DFT results

clean AlAs(110), band of the rock of CH3 bonded to C (mixed with the C-C stretch of CH3 bonded to C; the 3rd highest in wavenumber of 3 such; 3 modes per cell) at the reacting site after the step AsH2C(CH3)3(g) → AsHC(CH3)3* + H* (at two bonded surface atoms (bare Al and bare As)), 1.4 nm² cell | rev-vdW-DF2 (remark: not checked against measurements; the product may have lower forms) | absolute IR intensity A per cell (E-field perpendicular to the surface) 0.5 km/mol
monoclinic (P21/c) Hf0.5Zr0.5O2 with P on 12.5% of the cation sites and compensating vacancies on 3.12% of the cation sites, stress-free, one quasi-random Zr14Hf13P4O64 cell | DFT (PBEsol) | average clamped static dielectric constant 20.2 | lowest principal low-frequency permittivity at constant strain, electronic plus ionic 17.3 | intermediate principal component of the static permittivity tensor (clamped) 19.8 | ε_max^S (static, largest principal value) 23.6
surface reaction BH2I_ads → BH2_ads + I_ads on single-crystal Cu(111) | optB88-vdW//rev-vdW-DF2 (remark: the same calculation in rev-vdW-DF2 missed its lab check; no saddle, as the path falls straight to the products; a reactant or product has no intact minimum) | apparent barrier along the proposed path, referenced to the gas-phase reactant -1.30 eV
zinc-blende Si0.5Ge0.5 in #216, Si monovacancy neighboring a B-for-Ge substitution (V_Si–B_Ge), an ordered alloy, charge 0, spin 1/2, about Cs symmetry | PBEsol on HSE06 geometries | total spin population on the B atoms 0.01 electrons | total spin population on the Ge atoms 0.64 electrons | total spin population on the Si atoms 0.35 electrons
4H-SiC in P63mc, P on Si's site next to a vacancy of Si, 4H polytype, charge -2, spin 1/2, on the hexagonal site of Si and the quasi-cubic site of Si, about C1 symmetry, nucleus: C with 4 Si at 1.88 to 1.90 Å, 2.92 Å from the atom with the most spin | HSE06 hybrid DFT | isotropic ¹³C hyperfine coupling constant 16.4 MHz | anisotropic ¹³C HFC A_aniso (A∥ = A_iso + 2A_aniso) 5.59 MHz | local spin population from Voronoi analysis 0.048 electrons | s-projected spin magnetization within the atom's PAW sphere 0.003 electrons | atomic p spin population ρ_p (PAW sphere) 0.029 electrons
OH-covered am-InGaZnO4 in a rearranged geometry, with 6.9 × 10¹⁴ OH/cm² replaced by Cl, removal of one surface atom as GaCl3(g), 1.16 nm² cell | rev-vdW-DF2//r2SCAN+rVV10 (remark: not checked against measurements; a rebuilt layer, which a real surface needn't reach; an upper bound; one patch of a glass that a learned potential made) | removal energy at the easiest site found, with any ligands taken from the surface 3.75 eV
p(2×2)-O/Ir(111) (0.25 ML, fcc hollow), N atom (bonded to 3 Si, and to Ir of the surface) of intact adsorbed trisilylamine, coverage 0.98 per nm² | RPBE ΔSCF on r2SCAN+rVV10 geometries (remark: its lab check passed, but had no case like this; at best metastable, as a reacted form is lower) | Fermi-referenced N 1s XPS binding energy calibrated to a single measured peak 397.99 eV
amorphous In-Ga-Zn-O (In:Ga:Zn = 5:1:3), O atom (bonded to 2 In and 2 Zn at 1.98 to 2.17 Å) (the higher in coupling of 2 such), defect-free, quenched sample 1 | r2SCAN with semicore states (remark: such values missed their lab check; a learned potential made the glass) | C_Q (e²qQ/h) of ¹⁷O 2.09 MHz
F_i in a-In-Ga-Zn-O (In:Ga:Zn = 4:1:1), charge -1, as a fluoride ion, with F bonded to In at 2.11 Å, In at 2.18 Å | r2SCAN meta-GGA (remark: a learned potential made the glass) | highest harmonic LVM wavenumber of the defect in a rigid host 447 cm-1 | Bader charge on that F atom -0.81 e
[Zn(C2H4NO2)(OH)(H2O)3]⁰(aq), octahedral, singlet, ligand bound by 1 amine N and 1 carboxyl O; ligand, in any protonation state: glycinate | ωB97M-V/SMD//B3LYP-D4 with no outer waters | Zn–O(carboxyl) Wiberg bond index 0.12 | Zn–N(amino) WBI 0.14 | Zn–OH Wiberg bond index 0.22 | lowest Zn–O(H2O) WBI 0.07 | largest Zn–water Wiberg bond order 0.08
amorphous In-Ga-Zn-O (In:Ga:Zn = 1:2:1), O atom (bonded to 1 In, 1 Ga and 2 Zn; 3.28 Å from the defect) at interstitial H (charge -1; as H on metal; nearest metals Ga at 1.6 Å, Zn at 2.1 Å, Ga at 2.7 Å, Ga at 3.1 Å and Ga at 3.2 Å) | LAK on r2SCAN geometries (remark: such values missed their lab check; a learned potential made the glass; usually not the lowest form at this charge; includes a lasting rearrangement of the glass; the sign means little, as η is near 1) | C_Q (e²qQ/h) of ¹⁷O -3.41 MHz
silicon-doped tetragonal-phase HfO2 (P42/nmc), doping level 3.12% of cation sites, stress-free, one quasi-random Hf31SiO64 cell | HSE06 on r2SCAN+rVV10 geometries (remark: the same calculation in r2SCAN+rVV10 missed its lab check) | energy relative to the polar orthorhombic Pca2_1 phase 25.5 meV per formula unit
α-cristobalite SiO2(101) with 4.9 Si-H per nm², (dimethylamino)trimethylsilane adsorbed, 1.63 nm² cell, gas at 10 Pa | transition-state theory on HSE06-D3(BJ)//r2SCAN+rVV10 (remark: not checked against measurements) | common logarithm of the fraction of sites occupied by the intact molecule at equilibrium at 250 °C, disregarding reactions -8.7
Si-Ge bond breaking by OH⁻(aq) in SiGe modeled as a SiH2F-GeH3 cluster, 3 further explicit waters, etchant at 1 mol/L, associative path | ωB97M-V/SMD//B3LYP-D4 (remark: this method missed its lab check) | relative electronic energy of the pre-reactive complex (separated reactants set to zero) -19.1 kJ mol⁻¹ | electronic energy ΔE of the first intermediate (an adduct) with the separated reactants as zero -94.0 kJ mol⁻¹ | ΔE(TS2, Si–Ge cleavage) relative to separated reactants -88.8 kJ mol⁻¹ | ΔE_el(separated reactants → IM2, bond broken and new group on the central atom) -96.4 kJ mol⁻¹ | ΔE(TS3, H transfer) relative to isolated reactants -75.2 kJ mol⁻¹ | ΔE_elec of the product complex vs. separated reactants -164.4 kJ mol⁻¹
amorphous In-Ga-Zn-O (In:Ga:Zn = 2:1:2), O atom (bonded to 2 In and 1 Ga; 3.29 Å from the defect) at an O vacancy holding one H (charge -1; as H on metal; the missing O was bonded to 2 In, 1 Ga and 1 Zn; nearest metals Zn at 1.9 Å, In at 2.0 Å, In at 2.5 Å, Ga at 2.6 Å and Zn at 3.2 Å) | HSE06 on r2SCAN geometries (remark: such values missed their lab check; a learned potential made the glass; metals trap two of the electrons, and in HSE06 such forms are almost never as stable as charge +1) | C_Q (e²qQ/h) of ¹⁷O 4.54 MHz
ordered In0.25Al0.75P in #215, Ag-for-Al substitution (Ag_Al), an ordered alloy | r2SCAN meta-GGA (remark: this charge state isn't settled) | Q_Bader(Ag), q = 0 0.20 e
the coincidence interface of Cu(111) with Ru(0001), matched at 13:12 surface cells, rotated by 16.1°, Ru strained by -2.7% and -2.7% | r2SCAN+rVV10 (remark: not checked against measurements; an idealized interface) | work of separation for cleavage within the Cu, with its interfacial layer left attached 3.85 J/m²
gas-phase insertion reaction of SiF2 with MoO2I2 giving MoO2(SiF2I)I | ωB97M-V//ωB97X-D3(BJ) (remark: this method missed its lab check on transition metals' reaction enthalpies; a species has a lower, rearranged form) | molar reaction enthalpy Δ_rH at T = 298 K -79.4 kJ mol⁻¹ | ΔG of reaction at 100 °C and 1 bar -20.2 kJ mol⁻¹ | ΔG of reaction at 200 °C and 1 bar -3.4 kJ mol⁻¹ | ΔG of reaction at 300 °C and 1 bar 13.3 kJ mol⁻¹ | ΔG of reaction at 400 °C and 1 bar 29.9 kJ mol⁻¹
Zn,O-codoped wurtzite Al0.75Sc0.25N with 2.08% of the cation sites occupied by Zn and 2.08% of the anion sites by O, stress-free, one quasi-random Al35Sc12ZnN47O cell, lowest unconstrained path found for polarization reversal in 48 formula units | HSE06 on r2SCAN+rVV10 geometries (remark: not checked against measurements) | energy barrier to polarisation reversal, ΔE_b 75.2 meV per formula unit
beta-Ga2O3 in C2/m, Si on Ga's site next to interstitial O, charge 0, spin 1/2, on the Ga site with 4 O at a mean 1.84 Å, about C1 symmetry, nucleus: Ga with 6 O at 1.93 to 2.10 Å, 2.49 Å from the atom with the most spin | DD-PBE0 on HSE06 geometries (remark: this charge is never the stable one; the isotropic part lacks core polarization) | Fermi contact term for ⁶⁹Ga -37.8 MHz | dipolar hyperfine coupling T(⁶⁹Ga) (A∥ = A_iso + 2T) -1.51 MHz
dissociation of adsorbed SiF2I into adsorbed SiFI and adsorbed F on the Ru/Si-terminated (110) surface of CsCl-type RuSi | r2SCAN+rVV10//rev-vdW-DF2 (remark: not checked against measurements) | Δ_rE for separately adsorbed species 1.19 eV
reaction SiClN(CH3)2* → N(CH3)2* + SiCl* on Si/Ti-terminated C54-TiSi2(131) (axes a < b < c) | harmonic transition-state theory on rev-vdW-DF2 (remark: this method missed its lab check on barriers; only an estimate, as no saddle converged; a reactant or product has no intact minimum) | base-10 logarithm of the per-site reverse rate constant in s⁻¹ at 300 °C and unit coverages 10.2
free-standing (001) slab of tetragonal (P42/nmc) Hf0.5Zr0.5O2 with 2 cation layers, indexed on a 3.6 × 3.6 × 5.2 Å cell, Hf and Zr in alternate planes, with 2 H2O taken up on each face per 26 Å² cell | r2SCAN+rVV10 (remark: not checked against measurements; the film left that phase as it relaxed, and what it became depends on the search) | cation-plane spacing d(1–2), numbered from the outermost plane, mean of top and bottom 2.538 Å
bare (110) face of RuAl, C atom (bonded to 3 H and S) of intact adsorbed MeSH, coverage 1.00 per nm² | r2SCAN ΔSCF on r2SCAN+rVV10 geometries (remark: its lab check passed, but had no case like this; at best metastable, as a reacted form is lower) | Fermi-referenced C 1s XPS binding energy calibrated to a single measured peak 285.01 eV